First-principles data

At the PBE0-D3(BJ)//ωB97X-D3(BJ) level, the gas-phase dissociation FeI2(CO)4 → FeI(CO)4 + I (remark: not checked against measurements) shows an energy required to break the bond at T = 0 K of 1.58 eV.
According to CCSD(T)//ωB97X-D3(BJ), the gas-phase dissociation InMe2Et → InMeEt + CH3 (remark: not checked against measurements) has an energy required to break the bond at T = 0 K of 2.70 eV.
At the ωB97M-V//ωB97X-D3(BJ) level, the dissociation of RuO2Cl2 into RuOCl2 and O in the gas phase (remark: not checked against measurements; unsure, as CCSD(T) disagrees; a ground state's spin is unsure) shows an energy required to break the bond at T = 0 K of 3.38 eV.
According to B2GP-PLYP-D3(BJ)//ωB97X-D3(BJ), the dissociation of GaH2(NH2) into GaH(NH2) and H in the gas phase (remark: not checked against measurements) has an energy required to break the bond at T = 0 K of 3.41 eV.